Calculated properties

Task: estimate the PET-OMAD-S (machine-learned potential) result for ScHfBi (space group #129).
Answer: elastic stiffness constant C44 27.61 GPa, Poisson's ratio (Hill) 0.320, aggregate compressional wave velocity V_P 3.456 km/s, shear sound speed (polycrystalline) 1.778 km/s and θ_D^el 207.2 K

Q: What does DFT-HSE06 give for Sr6SnSiNF (space group #216)?
A: The elastic stiffness constant C44 is 34.25 GPa, the Poisson's ratio (Hill) is 0.175, the aggregate compressional wave velocity V_P is 4.521 km/s, the shear sound speed (polycrystalline) is 2.838 km/s and the θ_D^el is 307.9 K.

Task: estimate the MACE-MPA-0 (machine-learned potential) result for Hf4ZnC3 (space group #194).
Answer: elastic stiffness constant C44 100.6 GPa, Poisson's ratio (Hill) 0.214, aggregate compressional wave velocity V_P 5.162 km/s, shear sound speed (polycrystalline) 3.112 km/s and θ_D^el 420.1 K

Task: estimate the PET-MAD-S 1.6 (machine-learned potential) result for Sn5S2SeTe2 (space group #166).
Answer: elastic stiffness constant C44 36.40 GPa, Poisson's ratio (Hill) 0.279, aggregate compressional wave velocity V_P 3.621 km/s, shear sound speed (polycrystalline) 2.005 km/s and θ_D^el 218.4 K

Task: estimate the PET-MAD-S 1.6 (machine-learned potential) result for LaTiP2 (space group R-3m).
Answer: elastic stiffness constant C44 83.66 GPa, Poisson's ratio (Hill) 0.213, aggregate compressional wave velocity V_P 5.938 km/s, shear sound speed (polycrystalline) 3.587 km/s and θ_D^el 429.9 K

Q: What does DFT-PBEsol give for LiNbIrGa (space group #216)?
A: The elastic stiffness constant C44 is 131.3 GPa, the Poisson's ratio (Hill) is 0.294, the aggregate compressional wave velocity V_P is 5.364 km/s, the shear sound speed (polycrystalline) is 2.898 km/s and the θ_D^el is 397.6 K.

Q: What does SevenNet-0 (machine-learned potential) give for Nd3Pt2In3 (space group #189)?
A: The elastic stiffness constant C44 is 21.32 GPa, the Poisson's ratio (Hill) is 0.384, the aggregate compressional wave velocity V_P is 3.143 km/s, the shear sound speed (polycrystalline) is 1.365 km/s and the θ_D^el is 156.0 K.

Q: What does PET-MAD-S 1.6 (machine-learned potential) give for BiNbO4 (space group #141)?
A: The elastic stiffness constant C44 is 28.36 GPa, the Poisson's ratio (Hill) is 0.362, the aggregate compressional wave velocity V_P is 4.978 km/s, the shear sound speed (polycrystalline) is 2.317 km/s and the θ_D^el is 310.7 K.

Q: What does MACE-MPA-0 (machine-learned potential) give for Co7Ni (space group #187)?
A: The elastic stiffness constant C44 is 81.42 GPa, the Poisson's ratio (Hill) is 0.296, the aggregate compressional wave velocity V_P is 6.135 km/s, the shear sound speed (polycrystalline) is 3.302 km/s and the θ_D^el is 495.3 K.

Q: What does PET-OMAD-S (machine-learned potential) give for Sn2Pb2SeTe3 (space group #139)?
A: The elastic stiffness constant C44 is 8.69 GPa, the Poisson's ratio (Hill) is 0.282, the aggregate compressional wave velocity V_P is 3.041 km/s, the shear sound speed (polycrystalline) is 1.675 km/s and the θ_D^el is 176.5 K.

Q: What does PET-OMAD-S (machine-learned potential) give for SbBPAs (space group #160)?
A: The elastic stiffness constant C44 is 8.80 GPa and the Poisson's ratio (Hill) is 0.319.

Task: estimate the DFT-PBEsol result for Hg3ZnSe2Te2 (space group R3m) (on the lattice of Cd3ZnSe2Te2).
Answer: elastic stiffness constant C44 13.60 GPa, Poisson's ratio (Hill) 0.366, aggregate compressional wave velocity V_P 3.100 km/s, shear sound speed (polycrystalline) 1.426 km/s and θ_D^el 154.6 K